Simulation summary

Mn3Co2Pt5 in P2/m
functional: SevenNet-l3i5 (machine-learned potential)
lowest zone-centre optic mode frequency (negative when imaginary): 38.29 1/cm

HfWTi2Si4 in Pm, -3% biaxial strain in the (001) plane
functional: DFT (LDA)
D(E) averaged from about 0.2 eV below to about 0.2 eV above E_F: 0.495 states/eV per atom